DFT results

compound, system, method, ⟨Z*⟩ of Sc [e], ⟨Z*⟩ of Zr [e], ⟨Z*⟩ of W [e], ⟨Z*⟩ of O [e]
ZrO2 with the monoclinic P21/c structure and dual cation substitution by Sc (6.25%) and W (3.12%), "unstressed, disorder represented by a single Zr29Sc2WO64 quasirandom cell", r2SCAN+rVV10, 4.01, 5.32, 6.74, -2.64